Computed values

r2SCAN gives orthorhombic TaReIr2 (space group No. 25) a root-mean-square Fermi velocity of 5.66 10⁵ m/s, a plasma frequency along a of 6.09 eV, a plasma frequency along b of 4.32 eV and a plasma frequency along c of 6.01 eV. r2SCAN predicts that orthorhombic ReRh (space group No. 62) has a root-mean-square Fermi velocity of 4.05 10⁵ m/s, a plasma frequency along a of 4.56 eV, a plasma frequency along b of 3.92 eV and a plasma frequency along c of 3.83 eV.